Calculated properties

MgO (Fm-3m), Ga on Mg's site next to N on O's site, charge -1, spin 1/2, about C4v symmetry, nucleus: O with 5 Mg at 2.02 to 2.11 Å and 1 Ga at 2.22 Å, 2.22 Å from the atom with the most spin, mean of 4 alike by hybrid DFT (HSE06) (remark: this charge is never the stable one) -> isotropic ¹⁷O hyperfine coupling a -102 MHz, axial ¹⁷O hyperfine coupling b (A∥ = a + 2b) -8.76 MHz, quadrupole coupling eQVzz/h of ¹⁷O -0.56 MHz, field-gradient asymmetry η 0.81, net spin on the atom (in its Voronoi cell) 0.065 electrons, net s spin on the atom (in its PAW sphere) 0.011 electrons
baddeleyite-type HfO2, defect pair of an Y-for-Hf substitution and a H interstitial defect, charge +1, spin 1/2, about C1 symmetry, nucleus: O with 2 Hf at 2.14 to 2.17 Å and 1 Y at 2.39 Å, with the most spin by r2SCAN on HSE06 geometries (remark: in a test radical the isotropic part was over 25% off the all-electron value) -> isotropic ¹⁷O hyperfine coupling a -77.5 MHz, axial ¹⁷O hyperfine coupling b (A∥ = a + 2b) -99.0 MHz
corundum (Al2O3), defect pair of a Ga-for-Al substitution and a La-for-Al substitution, charge -1, spin 1/2, about C1 symmetry, nucleus: O with 3 Al at 1.79 to 1.91 Å and 1 Ga at 2.00 Å, 2.0 Å from the atom with the most spin by hybrid DFT (HSE06) (remark: this charge is never the stable one) -> isotropic ¹⁷O hyperfine coupling a -139 MHz, axial ¹⁷O hyperfine coupling b (A∥ = a + 2b) -15.0 MHz, quadrupole coupling eQVzz/h of ¹⁷O 1.76 MHz, field-gradient asymmetry η 0.70, net spin on the atom (in its Voronoi cell) 0.099 electrons, net s spin on the atom (in its PAW sphere) 0.015 electrons
alpha-quartz SiO2, defect pair of a C-for-O substitution and a Na interstitial defect, charge 0, spin 1/2, about C1 symmetry, nucleus: O with 2 Si at 1.60 Å, 2.79 Å from the atom with the most spin by PBEsol on HSE06 geometries -> isotropic ¹⁷O hyperfine coupling a -3.62 MHz, axial ¹⁷O hyperfine coupling b (A∥ = a + 2b) -4.01 MHz, quadrupole coupling eQVzz/h of ¹⁷O -5.41 MHz, net spin on the atom (in its Voronoi cell) 0.024 electrons